DFT results

[r2SCAN] monoclinic K6Au2Si5Ge3 in Pm, monoclinic: mixing energy relative to K3AuGe4 and K3AuSi4 in the Pmmn structure = 5.082 meV atom⁻¹
[optB88-vdW] monoclinic K6Au2Si3Ge5 in Pm, monoclinic (remark: doubtful: it includes the strain energy of another functional's geometry): mixing energy relative to K3AuGe4 and K3AuSi4 in the Pmmn structure = 7.003 meV atom⁻¹